DFT results

PBE0-D3(BJ)//ωB97X-D3(BJ) predicts that the dissociation of NbOF2 into NbF2 and O in the gas phase (remark: not checked against measurements) has a bond dissociation energy at 0 K of 7.03 eV.
rev-vdW-DF2 predicts that CH2CCH* dissociation to CHCCH* + H* at the (110) surface of tungsten (remark: this method missed its lab check) has a reaction barrier measured from the adsorbed reactant of 0.92 eV.
transition-state theory on rev-vdW-DF2//r²SCAN+rVV10 predicts that MoO2Cl2 adsorbed on a full inhibitor layer of acetylacetone (enol) (bound by Hacac → C5H7O2* + ½ H2; 2.4 per nm²), less one molecule per cell, on clean Pt(111) (1.67 nm² cell) (remark: not checked against measurements; with estimated vibrations) has an Arrhenius E_des for intact molecular desorption at 400 °C of 1.42 eV, a 250 °C rate constant for desorption as the intact molecule, as log10(k/s⁻¹) of 3.7, a 400 °C rate constant for desorption as the intact molecule, as log10(k/s⁻¹) of 6.7 and a 550 °C rate constant for desorption as the intact molecule, as log10(k/s⁻¹) of 8.7.
HSE06 on r²SCAN geometries predicts that a Ga atom (bonded to 4 O; 3.40 Å from the defect) at an O vacancy (charge +2; the missing O was bonded to 1 In, 1 Ga and 1 Zn; nearest metals Ga at 2.2 Å, In at 2.3 Å, Zn at 2.3 Å, Zn at 2.7 Å and Zn at 3.2 Å) in amorphous InGaZnO4 quenched at 3 K/ps (remark: such values missed their lab check; a learned potential made the glass; the sign means little, as η is near 1) has a ⁷¹Ga quadrupolar coupling constant C_Q of -20.2 MHz.
r²SCAN+rVV10 predicts that NH2 adsorbed on Si(111), with one CH3 on each top Si atom (coverage 0.87 per nm², intact) (remark: at best metastable, as a reacted form is lower in r2SCAN+rVV10; a bond of the surface opens) has a shortest N_ads–Si_surf bond distance of 1.73 Å and a maximum change in N–H bond length upon adsorption of -0.025 Å.
HSE06 (relaxed in HSE06) gives fluorine substituting for oxygen in amorphous indium gallium zinc oxide (In:Ga:Zn = 4:1:1) (at an O site originally bonded to Ga at 2.07 Å, In at 2.18 Å, In at 2.19 Å, In at 2.20 Å) (remark: a learned potential made the glass; not checked against measurements; one site in one model) an energy change on filling the oxygen vacancy from ½F2 (charge +2 before and +1 after, Fermi level at the conduction band edge, negative if favourable) of -4.17 eV.
DFT-r2SCAN gives Al on In's site next to C on O's site in bixbyite In2O3 [Ia-3] (charge +2, C1 symmetry, local vibrational mode: the 7th highest of 7, in a phonon gap) (remark: its lab check passed, but had no case like this; the structure may be metastable in r2SCAN) a wave number within the harmonic approximation of 277 cm^-1 and a harmonic frequency with ¹³C substituted for ¹²C at the defect C atom of 277 cm^-1.
CCSD(T)//ωB97X-D3(BJ) gives the gas-phase dissociative ionization e⁻ + GaH3(SMe2) → GaH2(SMe2) + H⁺ + 2 e⁻ (remark: not checked against measurements) a 0 K thermochemical limit for the reaction of 17.11 eV.
harmonic transition-state theory on r²SCAN+rVV10//rev-vdW-DF2 gives the reaction Si2H6* → SiH3SiH2* + H* on Mo(110) precovered with 5.3 Cl per nm² (1.12 nm² cell) (remark: the same calculation in rev-vdW-DF2 missed its lab check on clean surfaces' barriers; the layer rearranges into a higher form than its reference, and a lower one may exist; an adsorbate has partly split; an adsorbed state may be short-lived) a log10 of the site-normalized backward rate constant in s⁻¹ at unit coverages, 300 °C of 13.1.
harmonic transition-state theory on rev-vdW-DF2 predicts that the surface reaction SiCH3* + H* → CH4* + Si* on the Si-terminated Mo3Si(110) surface (remark: this method missed its lab check on barriers) has a log10 of the site-normalized forward rate constant in s⁻¹ at unit coverages, 200 °C of -5.4, a log10 of the site-normalized forward rate constant in s⁻¹ at unit coverages, 300 °C of -2.2, a log10 of the site-normalized forward rate constant in s⁻¹ at unit coverages, 400 °C of 0.1 and a log10 of the site-normalized backward rate constant in s⁻¹ at unit coverages, 300 °C of -5.2.
r²SCAN + a wind-force scattering model predicts that the vacancy-mediated Si self-diffusion jump in RuSi [Pm-3m] (2.91 Å jump with fractional vector 1, 0, 0) (remark: this method missed its lab check; the calculated sign isn't robust; its sign is often wrong in transition metals) has a wind effective charge–resistivity product K for current along the hop direction (negative if the atom is pushed with the electrons) of -2 μΩ-cm.
DFT-r2SCAN predicts that N-site C in beta-Si3N4 (on the N site with 3 Si neighbours at a mean 1.73 Å, net spin 1 μB at charge 0 and 0 μB at charge -1, in a metastable form at charge -1) (remark: this method missed its lab check) has an E(-/0) - E_VBM of 1.93 eV and an E_CBM - E(-/0) of 3.06 eV.
DFT-PBEsol predicts that baddeleyite-type (P21/c) HfO2 with 1.56% of O sites left empty and no charge compensation of the vacancies (clamped to the polar phase's (111) plane at 0% biaxial strain, in its own lowest orientation, Hf32O63 cell) (remark: not checked against measurements; the monoclinic phase is strongly distorted) has a ΔE relative to the polar Pca2_1 film of 40.1 meV per formula unit.
DD-PBE0 on HSE06 geometries predicts that O-site Cl in m-ZrO2 (charge 0, spin 1/2, on the O site with 3 Zr at a mean 2.09 Å, about C1 symmetry, nucleus: Zr with 7 O at 2.03 to 2.32 Å, 4.02 Å from the atom with the most spin) has a net unpaired spin inside the atomic Voronoi polyhedron of 0.024 electrons.
scalar-relativistic ωB97M-V gives the Na + Cl system (two neutral atoms in free space) (lowest electronic state found, relative to the separate atoms) (remark: not checked against measurements) a potential energy of interaction with the atoms 0.4 Å apart of 907.3 eV, a potential energy of interaction with the atoms 0.45 Å apart of 694.7 eV, a potential energy of interaction with the atoms 0.5 Å apart of 522.8 eV, a potential energy of interaction with the atoms 0.6 Å apart of 292.2 eV, a potential energy of interaction with the atoms 0.7 Å apart of 170.8 eV and a potential energy of interaction with the atoms 0.8 Å apart of 105.2 eV.
r²SCAN+rVV10 predicts that isolated Mo atom on substrate-free 1T-HfS2 single layer with a cross-layer S vacancy pair on nearest-neighbour top and bottom sites (remark: this method missed its lab check; may not be converged) has an E_sheet + E_free atom − E_sheet+atom at the most stable site of 4.04 eV, an energy of the transition state for crossing the sheet, with the free atom as zero of -2.47 eV, an energy at the most stable site relative to bulk Mo of 1.95 eV, a ΔETS for passing through the sheet (ref. bulk Mo) of 3.52 eV, a ΔE_min (ref. adatom on pristine sheet) of -0.98 eV and an energy at the through-sheet saddle point with respect to an adatom on the defect-free sheet of 0.59 eV.
rev-vdW-DF2 gives solid Zr2(C8H13O3)2(OiPr)6 (C8H13O3 has SMILES CC([O-])=CC(=O)OC(C)(C)C) (molecular crystal, space group P-1, 2 formula units per primitive cell) a ρ_calc of 1.302 g cm⁻³ and a wavenumber of the softest optical mode at Γ of 10 cm^-1.
r²SCAN + a Boltzmann size-effect model gives AlB2-type NbB2 ((0001) top surface, current in that plane and perpendicular to [11-20], single crystal with fully diffuse surfaces) (remark: not checked against measurements; its bulk resistivity comes from a calculation that missed its lab check) a thin-film resistivity at 295 K and 5 nm thickness of 15.8 μΩ-cm, a thin-film resistivity at 295 K and 10 nm thickness of 12.9 μΩ-cm and a thin-film resistivity at 295 K and 20 nm thickness of 11.3 μΩ-cm.
DFT-HSE06 gives Si-site Cr in 4H-SiC (4H polytype, charge 0, spin 1, on the quasi-cubic site of Si, about C3v symmetry, nucleus: Si with 4 C at 1.88 to 1.90 Å, 3.12 Å from the atom with the most spin, mean of 3 alike) (remark: the isotropic part lacks core polarization) an A_iso(²⁹Si) of -13.0 MHz and an anisotropic HF interaction constant b for ²⁹Si (defined by A∥ = a + 2b) of -1.11 MHz.
r²SCAN+rVV10 gives an O atom (in OH; bonded to H, and to Ti of the surface; accepting an H bond from O) of reacted H2O2 (split into OH (on Ti) and OH (on Si and Ti)) on bare (001) surface of C54-TiSi2 (coverage 0.64 per nm²) (remark: the thin slab distorts; the surface is metastable, as it has a lower form; other products may be lower) a r(O-H) of 0.96 Å, a d(O–Ti_surf) of 1.89 Å, a H-bond distance as acceptor, measured to the H on the donor O of 1.78 Å and a z − z(top heavy atom of the adsorbate-free surface) of 1.8 Å.
RPA@r²SCAN on r²SCAN+rVV10 geometries predicts that HfO2 with the monoclinic P21/c crystal structure (clamped to the polar phase's (001) plane at -1% biaxial strain, in its own lowest orientation) (remark: not checked against measurements) has a ΔE relative to the polar Pca2_1 film of -34.5 meV per formula unit.
LAK predicts that Lu3Ir2Ge3 [Cmcm] (r2SCAN structure, axes a < b < c) has an average carrier speed at the Fermi level of 5.23 ×10⁵ m/s.
harmonic transition-state theory on optB88-vdW//rev-vdW-DF2 predicts that COOH* → CO2* + H* on the Si-terminated tetragonal WSi2(112) surface (remark: the same calculation in rev-vdW-DF2 missed its lab check on barriers) has a 200 °C forward rate constant, log10(k/s⁻¹) of 12.6, a 300 °C forward rate constant, log10(k/s⁻¹) of 12.7, a 400 °C forward rate constant, log10(k/s⁻¹) of 12.8 and a log10 of the site-normalized backward rate constant in s⁻¹ at unit coverages, 300 °C of 4.1.
r²SCAN+rVV10//rev-vdW-DF2 gives the reaction H2* + O* → OH* + H* on Mo/N-terminated β-Mo2N(001) (remark: not checked against measurements) a reaction energy E_rxn, non-interacting separate adsorbates of 0.01 eV.
LAK on r²SCAN geometries gives an O atom (bonded to 2 In and 2 Zn; 2.44 Å from the defect) at interstitial H (charge -1; as H on metal; nearest metals Zn at 1.7 Å, In at 1.7 Å, Zn at 2.5 Å, In at 3.1 Å and In at 3.3 Å) in In-Ga-Zn oxide (amorphous, 5:1:3 metal atomic ratio) (remark: such values missed their lab check; a learned potential made the glass; usually not the lowest form at this charge) a NQCC C_Q for ¹⁷O of 2.46 MHz.
r²SCAN+rVV10 predicts that the reaction Ga (adatom) + In (top layer) → Ga (top layer) + In (adatom) (incorporation of an adatom) on clean InP(110) surface (1.47 nm² cell) has a mean length of the Ga atom's bonds to the host (as an adatom) of 2.85 Å and a mean length of the Ga atom's bonds to the host (in the top layer) of 2.32 Å.
r²SCAN+rVV10 predicts that the reaction Ge2H6(g) → GeH3* + GeH3* (dissociative adsorption; GeH3 goes to the Si atom and GeH3 to the Sn atom) at the two atoms of one dimer (bare Si and bare Sn) on Si(001)-(2×1) with all other surface sites capped by H (2.36 nm² cell) has a ZPE contribution to the adsorption energy of the precursor state before reaction of 0.02 eV and a zero-point correction to ΔE_rxn, from the separated reactants to the product of 0.02 eV.
CCSD(T)//ωB97X-D3(BJ) gives the gas-phase dissociative electron attachment e⁻ + GeEt2 → GeEt⁻ + C2H5 (remark: not checked against measurements) a 0 K thermochemical limit for the reaction of 1.70 eV.
r²SCAN+rVV10 predicts that a 5-atom Sb cluster on TiN(111), with a full layer of NH in the places of the next N (lowest heaped or upright form) (remark: an idealized termination) has a shortest Sb-Sb internuclear distance in the cluster of 2.80 Å, a min. distance to a surface hydrogen atom of 2.72 Å, a net atomic charge summed over the cluster, Bader method of -0.28 e, a μ_spin(cluster), Hirshfeld of 0.4 μB and a binding energy of the cluster to the surface, relative to the free cluster in the same frozen geometry (positive if bound) of 1.05 eV.
HSE06 on r²SCAN+rVV10 geometries gives layer-doped t-HfO2 (P42/nmc, Zr cation fraction 50%, adjacent cation planes parallel to the polar phase's bc plane filled in succession) (stress-free, Hf16Zr16O64 cell) (remark: not checked against measurements) a highest occupied level relative to that of the polar Pca2_1 phase, aligned at the anions of -0.19 eV and a lowest unoccupied level relative to that of the polar Pca21 phase, aligned at the anions of 0.00 eV.
ωB97X-D3(BJ) predicts that gaseous LuH2⁻ (singlet, anion of: lutetium dihydride) has an ω_1 (harmonic, 3 modes in ascending order) of 349 cm^-1, an ω_2 (harmonic, 3 modes in ascending order) of 1253 cm^-1 and an ω_3 (harmonic, 3 modes in ascending order) of 1322 cm^-1.
LAK gives CoPdP [P4/nmm] (r2SCAN structure) a product of bulk resistivity and electron mean free path for current along a, with constant mean free path of 32.4 ×10⁻¹⁶ Ω m², a (ρ₀λ)_c, constant mean free path of 32.6 ×10⁻¹⁶ Ω m² and a product of bulk resistivity and electron mean free path ρ0λ (constant λ, conductivity averaged over directions) of 32.5 ×10⁻¹⁶ Ω m².